Computed values

crystal & space group & case & method & remark & result \\
\hline
Co1 Li2 S4 Sn1 & Pc & at 300 K & DFT-r2SCAN & - & third-order force as a percentage of the second-order force for classical thermal displacements 22; percentage share of four-phonon interactions in the scattering of heat-conducting phonons 10; percentage of lattice thermal conductivity from wave-like tunnelling 1 \\
Ge1 S1 Sb1 & Pnna & - & r2SCAN+rVV10 & - & Ge phonon band center 190 cm^-1; Sb phonon band center 116 cm^-1; S phonon band center 234 cm^-1 \\
CaSn(H2PO2)6 & R-3 & - & r2SCAN and r2SCAN+rVV10 & - & static dielectric constant 4.7 \\
Y4TiO4Se4 & C2/m & electrons & r2SCAN+SOC & The undoped crystal's own electrons and holes change the coefficient by 10 μV/K or more up to 10¹⁸ per cm³ at 600 K and up to 10¹⁹ at 900 K, and the second set's often at heavier doping and lower temperature too. Those values hang on the gap, and on giving electrons and holes the same relaxation time. r2SCAN usually makes a gap too narrow. HSE06 gives these bands a gap of 1.18 eV & Seebeck coefficient at 900 K and a carrier concentration of 1e+18 cm⁻³ -168 μV K⁻¹; Seebeck coefficient at 900 K and a carrier concentration of 1e+19 cm⁻³ -295 μV K⁻¹; Seebeck coefficient at 900 K and a carrier concentration of 1e+20 cm⁻³ -248 μV K⁻¹; Seebeck coefficient at 900 K and a carrier concentration of 1e+21 cm⁻³ -40 μV K⁻¹ \\
ordered MoTe1.5Se0.5 & P3m1 & - & DFT-r2SCAN & - & n (E ⊥ c) 4.299; refractive index n_c (E ∥ c) 2.884 \\
Ca2 Ga1 Ge1 N1 & P21/m & - & DFT-r2SCAN & - & distance to the convex hull 0.0 meV atom⁻¹; cohesive energy per atom 3.98 eV atom⁻¹; theoretical density 3.89 g/cm^3 \\
Tl2BeF4 (thallium fluoroberyllate) & Pnma & electron carriers & HSE06+SOC & - & Seebeck coefficient at 300 K and a carrier concentration of 1e+18 cm⁻³ -518 μV K⁻¹; Seebeck coefficient at 300 K and a carrier concentration of 1e+19 cm⁻³ -322 μV K⁻¹; Seebeck coefficient at 300 K and a carrier concentration of 1e+20 cm⁻³ -149 μV K⁻¹; Seebeck coefficient at 300 K and a carrier concentration of 1e+21 cm⁻³ -54 μV K⁻¹ \\
epsilon-Cu3Sn & Pmmn & at 300 K & DFT-r2SCAN & - & third-order force as a percentage of the second-order force for classical thermal displacements 24; percentage share of four-phonon interactions in the scattering of heat-conducting phonons 14; percentage of lattice thermal conductivity from wave-like tunnelling 17 \\
Cu1 Ga1 O4 Pt1 & Imma & - & HSE06+SOC & - & undoped thermopower at 900 K with ∇T along a -719 μV K⁻¹; intrinsic Seebeck coefficient along the b axis at 900 K -728 μV K⁻¹; Seebeck coefficient along c at zero doping and T = 900 K -742 μV K⁻¹ \\
Rh3 W1 & P63/mmc & at 300 K & DFT-r2SCAN & - & median heat-carrier MFP 22 nm; median group speed of heat-conducting phonon modes 2.3 km/s; median lifetime of heat-carrying phonons 12 ps \\
ordered Ge0.5Si0.5S2 & I-4 & positive charge carriers (holes) & r2SCAN+SOC & - & Seebeck coefficient at 300 K and a carrier concentration of 1e+18 cm⁻³ 666 μV K⁻¹; Seebeck coefficient at 300 K and a carrier concentration of 1e+19 cm⁻³ 468 μV K⁻¹; Seebeck coefficient at 300 K and a carrier concentration of 1e+20 cm⁻³ 278 μV K⁻¹; Seebeck coefficient at 300 K and a carrier concentration of 1e+21 cm⁻³ 128 μV K⁻¹ \\
half-Heusler ScPtSb & - & - & HSE06+SOC & - & intrinsic electrical conductivity divided by the relaxation time at 600 K 0.0055 ×10¹⁸ per Ω m s; intrinsic electrical conductivity divided by the relaxation time at 900 K 0.12 ×10¹⁸ per Ω m s \\
TbCoO3 & Pnma & - & r2SCAN+U & 4f levels left out & distance to the convex hull 0.0 meV atom⁻¹; theoretical density 8.57 g/cm^3 \\
Cs2 Ni3 Se4 & Fmmm & - & r2SCAN+rVV10 & - & average self-force constant of Cs 34 N/m; average self-force constant of Ni 160 N/m; average self-force constant of Se 135 N/m \\
Ge1 Ru1 S1 & Pmn21 & - & r2SCAN+SOC & The undoped crystal's own electrons and holes change the coefficient by 10 μV/K or more up to 10¹⁸ per cm³ at 600 K and up to 10¹⁹ at 900 K, and the second set's often at heavier doping and lower temperature too. Those values, of which some even have their sign reversed, hang on the gap, and on giving electrons and holes the same relaxation time. r2SCAN usually makes a gap too narrow. HSE06 gives these bands a gap of 1.34 eV & undoped thermopower at 600 K with ∇T along a -434 μV K⁻¹; undoped thermopower at 900 K with ∇T along a -386 μV K⁻¹; intrinsic Seebeck coefficient along the b axis at 600 K 142 μV K⁻¹; intrinsic Seebeck coefficient along the b axis at 900 K 53 μV K⁻¹; Seebeck coefficient along c at zero doping and T = 600 K 115 μV K⁻¹; Seebeck coefficient along c at zero doping and T = 900 K -5 μV K⁻¹ \\
ordered Hg0.5Cd0.5Te & P-4m2 & positive charge carriers (holes) & r2SCAN+SOC & The undoped crystal's own electrons and holes change the coefficient by 10 μV/K or more up to 10¹⁸ per cm³ at 300 K, up to 10¹⁹ at 600 K and up to 10¹⁹ at 900 K, and the second set's often at heavier doping and lower temperature too. Those values, of which some even have their sign reversed, hang on the gap, and on giving electrons and holes the same relaxation time. r2SCAN usually makes a gap too narrow. HSE06 gives these bands a gap of 0.45 eV & maximum PF/τ at 900 K with a Seebeck coefficient of at least 100 μV/K in magnitude 29 ×10¹⁰ W/(m K² s) \\
Al1 B3 O7 Sr1 & Cmme & at 600 K & DFT-r2SCAN & - & κ_L along a 6.2 W/(m K); b-axis lattice thermal conductivity 6.8 W/(m K); c-axis lattice thermal conductivity 5.8 W/(m K) \\
Cu1 In1 Si1 Te4 & I-4 & - & DFT-HSE06 & - & optical dielectric constant 8.76; refr. index 2.96; refractive index anisotropy (Δn) 0.005; reflectance in the transparent region below the gap 0.245; optical polarizability 37.2 Å³ per formula unit \\
LaGaO2S & P4mm & - & DFT-r2SCAN & - & calculated E_g of the non-polar reference phase 0.96 eV \\
Ba2 La1 O6 Sb1 & C2/m & - & DFT-r2SCAN & - & max. polar LO freq. 683 cm^-1 \\
Al2 Ca4 O11 Si2 & C2 & positive charge carriers (holes) & HSE06+SOC & - & Seebeck coefficient at 600 K and a carrier concentration of 1e+18 cm⁻³ 830 μV K⁻¹; Seebeck coefficient at 600 K and a carrier concentration of 1e+19 cm⁻³ 631 μV K⁻¹; Seebeck coefficient at 600 K and a carrier concentration of 1e+20 cm⁻³ 433 μV K⁻¹; Seebeck coefficient at 600 K and a carrier concentration of 1e+21 cm⁻³ 231 μV K⁻¹ \\
tetragonal zirconium dihydride & - & - & DFT-r2SCAN & - & resistivity at 300 K with current parallel to a 16 μΩ cm; electrical resistivity along the c axis at 300 K 15 μΩ cm \\
CeH2CP2O6 & C2/m & - & r2SCAN+U & - & position of the strongest infrared absorption band 1053 cm^-1; maximum IR mode intensity 3058 km/mol; combined IR intensity of all vibrational modes 9555 km/mol; max. polar LO freq. 3081 cm^-1 \\
Sc2TiO5 & Cmcm & holes & r2SCAN+SOC & - & maximum PF/τ at 300 K 12 ×10¹⁰ W/(m K² s); maximum PF/τ at 600 K 28 ×10¹⁰ W/(m K² s); maximum PF/τ at 900 K 38 ×10¹⁰ W/(m K² s) \\